DFT results

Q: What does DFT-r2SCAN give for TaMnSi (P-62m)?
A: The energy of the cheapest swap of two unlike atoms is 1.72 eV.

Task: estimate the DFT-HSE06 result for CdZn7Se8 (F-43m).
Answer: calculated band gap 2.15 eV

Task: estimate the DFT-r2SCAN result for Fe3 Zr1 (P63/mmc).
Answer: volume 14.4 Å³/atom

Q: What does DFT-r2SCAN give for La3Ir2Cu (Pnma)?
A: The net moment is 0.00 μB/atom.

Q: What does r2SCAN+rVV10 give for P1 Ru1 Ta1 (Pnma)?
A: The elongation of the equilibrium shape is 1.01, the flatness of the equilibrium shape is 1.03, the share of the equilibrium shape on its main form of face is 41 %, the mean surface energy of the equilibrium shape is 2.593 J/m², the formation energy of a 5 nm particle is -0.580 eV per atom and the sphericity of the equilibrium shape is 0.95.

Q: What does DFT-r2SCAN give for Fe3 Ir8(1 1 2) (C2/m)?
A: The work function is 5.02 eV.

Task: estimate the DFT-r2SCAN result for the (311) surface of FeCo6 (C2/m).
Answer: work function 4.85 eV

Task: estimate the RPBE result for Ni1 Sc1 Si1(1 0 1) (Pnma).
Answer: adsorption energy of H by RPBE -0.64 eV